Computed values

Q: What does ωB97M-V//r2SCAN+rVV10 give for the reaction O-H* + Ta(NtBu)(NMe2)3 → O-Ta(NtBu)(NMe2)2* + HNMe2 (Ta(NtBu)(NMe2)3 = (tert-butylimido)tris(dimethylamido)tantalum) at a full inhibitor layer of (dimethylamino)trimethylsilane (bound by SiMe3(NMe2) + H* → SiC3H9* + C2H7N; 2.8 per nm²), less one molecule per cell, on amorphous SiO2 film surface with an areal OH density of 4.1/nm² (cell footprint 1.45 nm²) (remark: not checked against measurements; one patch of a glass that a learned potential made; the slab has a lower form)?
A: The reaction energy (from the separated reactants to the adsorbed products) is -1.89 eV and the reaction energy (from the separated reactants to the separated products) is -1.06 eV.

Task: estimate the rev-vdW-DF2//r2SCAN+rVV10 result for the reaction Ru(chd)(CO)3 → Ru(chd)(CO)2* + CO* (Ru(chd)(CO)3 = tricarbonyl(1,3-cyclohexadiene)ruthenium) at a full inhibitor layer of acetic acid (bound by AcOH → C2H3O2* + ½ H2; 6.7 per nm²), less one molecule per cell, on bare copper(111) (cell footprint 1.48 nm²) (remark: not checked against measurements).
Answer: reaction energy (from the separated reactants to the adsorbed products) 0.55 eV

Task: estimate the rev-vdW-DF2//r2SCAN+rVV10 result for the reaction C8H18O3P* + H2O → OctPO3H2 + OH* at a full inhibitor layer of octylphosphonic acid (bound by OctPO3H2 → PC8H18O3* + ½ H2; 5.7 per nm²) on bare ruthenium(0001) (cell footprint 1.57 nm²) (remark: r2SCAN+rVV10 missed its lab check on layers' densities and losses; other bonds change too; the gaseous product is hardly bound there).
Answer: reaction energy (from the separated reactants to the adsorbed products) 2.39 eV

Task: estimate the ωB97M-V//r2SCAN+rVV10 result for the reaction O-H* + RuCp2 → O-Ru(C5H5)* + CpH (RuCp2 = bis(cyclopentadienyl)ruthenium) on Si(100)-(2×1), with one OH and one H on each dimer, and every OH on the same side of the row (1.18 nm² cell) (remark: not checked against measurements).
Answer: reaction energy (from the separated reactants to the adsorbed products) 0.74 eV, reaction energy (from the separated reactants to the separated products) 2.32 eV, reaction energy (from the separated reactants to the separated products, with the surface annealed) 1.97 eV and desorption energy of the gaseous product 1.58 eV

Task: estimate the HSE06-D3(BJ)//r2SCAN+rVV10 result for the reaction O-H* + Hf(NMe2)4 → O-Hf(NMe2)3* + HNMe2 (Hf(NMe2)4 = tetrakis(dimethylamido)hafnium) at a full inhibitor layer of 1,2-ethanedithiol (bound by ethanedithiol + OH* → C2H5S2* + H2O; 3.3 per nm²), less one molecule per cell, on amorphous HfO2 with 6.7 OH per nm² (1.19 nm² cell) (remark: not checked against measurements; one patch of a glass that a learned potential made).
Answer: reaction energy (from the separated reactants to the adsorbed products) -1.66 eV and reaction energy (from the separated reactants to the separated products) -1.65 eV

Task: estimate the RPBE//r2SCAN+rVV10 result for the reaction MoH(C5H5)2* + H2 → MoH2(C5H5)2* + H* (with that H on an atom that held the fragment) on TiN(111), with a full layer of O in the places of the next N, and H on one O in three, carrying the product of O-H* + MoCp2H2 → O-MoH(C5H5)2* + H2 (cell footprint 0.93 nm²) (remark: not checked against measurements; a product has no bond to the surface, and might desorb; other bonds change too; the precursor's own reaction is doubtful; the reference surface relaxed to a lower form).
Answer: reaction energy (from the separated reactants to the adsorbed products, with the surface annealed) -1.93 eV

Q: What does r2SCAN+rVV10 give for the reaction MoOF4 → MoOF3* + F* at a full inhibitor layer of acetic acid (bound by AcOH → C2H3O* + O* + ½ H2; 3.9 per nm²) on bare molybdenum(110) (cell footprint 1.54 nm²) (remark: not checked against measurements)?
A: The reaction energy (from the separated reactants to the adsorbed products) is -1.86 eV.

Q: What does r2SCAN+rVV10 give for the reaction Hf(NMe2)4 → HfC8H24N4(H2)* (in which the surface's O-H bond parts, with what it took from the surface in brackets; Hf(NMe2)4 = tetrakis(dimethylamido)hafnium) at a full inhibitor layer of butylphosphonic acid (bound by BuPO3H2 + OH* → PC4H10O3* + H2O; 1.4 per nm²), less one molecule per cell, on amorphous WO3 with 4.1 × 10¹⁴ OH/cm² (model of W native oxide) (cell footprint 1.46 nm²) (remark: not checked against measurements; one patch of a glass that a learned potential made)?
A: The reaction energy (from the separated reactants to the adsorbed products) is -4.31 eV.

Q: What does rev-vdW-DF2//r2SCAN+rVV10 give for the reaction [C4H9O3P]H* + Hf(NMe2)4 → [C4H9O3P]Hf(NMe2)3* + HNMe2 (Hf(NMe2)4 = tetrakis(dimethylamido)hafnium) at a full inhibitor layer of butylphosphonic acid (bound by BuPO3H2 + OH* → PC4H10O3* + H2O; 3.4 per nm²), less one molecule per cell, on amorphous MoO3 with an OH density of 4.1 nm⁻², as a model of native Mo oxide (cell footprint 1.46 nm²) (remark: not checked against measurements; its electronic state is in doubt; may be too low, as electrons probably enter the slab's coarsely sampled conduction band; one patch of a glass that a learned potential made; the reference layer relaxed to a lower form)?
A: The reaction energy (from the separated reactants to the separated products) is -1.84 eV.

Q: What does r2SCAN+rVV10 give for the reaction Si3H8 → SiH(SiH3)2* + H* on clean (100) surface of Si0.5Ge0.5 with p(2×2) ordering of buckled dimers (cell footprint 1.22 nm²) (remark: not checked against measurements; one random arrangement of the alloy)?
A: The reaction energy (from the separated reactants to the adsorbed products) is -2.48 eV.

Task: estimate the RPBE//r2SCAN+rVV10 result for the reaction Mo(PhEt)2 → C16H19Mo* + H* (by C-H scission; Mo(PhEt)2 = bis(ethylbenzene)molybdenum) on clean (001) surface of C54-type TiSi2 (cell footprint 1.57 nm²) (remark: not checked against measurements; a structure isn't fully relaxed; the slab has a lower form).
Answer: reaction energy (from the separated reactants to the adsorbed products) -0.61 eV

Task: estimate the rev-vdW-DF2//r2SCAN+rVV10 result for the reaction MoCl5 → MoCl4* + Cl* at a full inhibitor layer of phenylphosphonic acid (bound by PhPO3H2 + OH* → PC6H6O3* + H2O; 3.6 per nm²), less one molecule per cell, on amorphous Al2O3 film surface with an areal OH density of 7.2/nm² (cell footprint 1.11 nm²) (remark: not checked against measurements; one patch of a glass that a learned potential made; the reference layer relaxed to a lower form; the slab has a lower form).
Answer: reaction energy (from the separated reactants to the adsorbed products) 0.99 eV